DFT results

According to PBEsol, Be-doped rock-salt MgO (1 Be replacing Mg in 16 formula units) (no external stress) (remark: not checked against measurements) has an energy relative to 0.937 rock-salt MgO + 0.063 wurtzite BeO of 100.9 meV per formula unit.